| Crystal | Space group | Case | Theory | Remark | Result |
|---|---|---|---|---|---|
| NbPd2Al | P4/mmm | at 4 GPa | v2-sregTM | - | density of states N(E) averaged over approximately E_F ± 0.2 eV 0.582 states/eV per atom; average Fermi velocity 4.736 10⁵ m/s |
| Li3VSe2Te2 | Cmm2 | lattice parameters set to Li3NbSe2Te2 values | HSE | - | average distance from each atom to its closest neighbor 2.442 Å; ⟨d_NN⟩ (V site, 4-fold coordination) 2.381 Å |
| D03 Cu3Al | - | +2% biaxial strain parallel to (111) | PET-OMat-S (machine-learned potential) | - | volume 12.8 Å3/atom |
| HfGaZn | Imma | on the lattice of HfGaAl | HISS | - | density of states N(E) averaged over approximately E_F ± 0.2 eV 0.401 states/eV per atom |
| ZnAg3Zr4Bi4 | I4mm | - | GGA-PBEsol | without LO-TO splitting | highest optical phonon frequency at Γ 212 cm⁻¹ |
| K2NaInF6 | I4/m | - | GGA-PBEsol | without LO-TO splitting | highest optical phonon frequency at Γ 494 cm⁻¹ |
| FrAgCu2TeSe | C2/m | (2,2) superlattice | r²SCAN | - | volume 34.7 Å3/atom |
| GaAlBP3 | P3m1 | at 4 GPa | DFT-LDA | - | volume 16.5 Å3/atom |